First-principles data

- YCuSi in P6_3/mmc, Al_{Si} defect, 1/8 substitution: PBEsol density of states within about 0.4 eV of the Fermi energy 0.467 states/eV per atom